## Mg$_{14}$InSn intermetallic (#123), Cd atom occupying a Mg lattice site (site 2 of 5), site fraction 1/28
GAM results
ΔE$_{sub}$: -0.09 eV

## Rh$_2$CuAl intermetallic (#123), Ga atom occupying an Al lattice site, site fraction 1/8
PET-OMat-S (machine-learned potential) results
ΔE$_{sub}$: 0.72 eV